DFT results

1. Hg<sub>2</sub>SiTe<sub>4</sub> in I-4, No. 82: DD-r2SCANH with spin-orbit coupling calculated electronic band gap 1.0 eV
2. BaZnPb in P6<sub>3</sub>/mmc, No. 194: r2SCAN meta-GGA magnetic moment per atom 0.0 Bohr magnetons per atom
3. FeGa<sub>3</sub>As<sub>4</sub> in P-4m2, No. 115: r2SCAN+rVV10 V/N 22 Å³ per atom
4. Co<sub>8</sub>S<sub>9</sub>Cl<sub>60</sub> in C2, No. 5: r2SCAN meta-GGA volumetric mass density 2.57 g/cm3, energy relative to the most stable decomposition products 49 meV/atom, cohesive energy per atom 2.32 eV/atom
5. SrMg<sub>4</sub>P in Cmcm, No. 63: r2SCAN meta-GGA calculated electronic band gap 0.0 eV
6. LaAlH<sub>6</sub> in R-3, No. 148, temperature: 300, bands: hse06, carriers: holes, doping: 19: AMSET without the carriers' screening of phonons (r2SCAN's bands fitted to HSE06's, with spin-orbit coupling) relative contribution of polar optical phonons to hole scattering in the pure crystal at room temperature 80 %, polar optical phonon scattering rate of holes in the pure crystal at room temperature 19.0 per ps, p-type Seebeck coefficient S (10¹⁹ cm⁻³, 300 K, AMSET) 368 μV/K
7. Re<sub>4</sub>Tc in P6<sub>3</sub>/mmc, No. 194: r2SCAN meta-GGA V/N 15 Å³ per atom
8. anti-Ruddlesden–Popper Ba<sub>4</sub>As<sub>2</sub>O in I4/mmm, No. 139: G0W0 from r2SCAN (with r2SCAN's spin-orbit coupling added) calculated minimum direct band gap (G0W0+SOC) 1.55 eV, calculated ΔE<sub>g</sub> (direct minus fundamental, SOC-corrected G0W0) 0.00 eV
9. HgPb<sub>5</sub>Bi<sub>2</sub> in Pmm2, No. 25: r2SCAN+rVV10 ΔE<sub>f</sub> 0.0 eV/atom
10. CsPt<sub>4</sub>Si<sub>4</sub> in I422, No. 97: r2SCAN, for the best-conducting or the mean polarisation ħω at interband Im ε = 1 (best-conducting or mean polarization) 0.34 eV, energy of the first plasmon for the polarisation of highest conductivity or averaged over polarisations 21.88 eV
11. hexagonal ZnIn<sub>2</sub>S<sub>4</sub> in P3m1, No. 156: r2SCAN+rVV10 average electron effective mass 0.18 m₀
12. RbGeH<sub>3</sub> in P2<sub>1</sub>/m, No. 11: DD-RSH-CAM with spin-orbit coupling calculated electronic band gap 4.3 eV